Q: What does ωB97X-D3(BJ) give for the SiBr$_4$ + Ga(CH$_3$)$_3$ → SiBr$_3$CH$_3$ + Ga(CH$_3$)$_2$Br TS (ligand exchange, gas phase) (on the singlet surface)?
A: The Ga···Br separation in the nascent bond is 2.56 angstrom and the Mayer bond order of the forming Ga-Br bond is 0.36.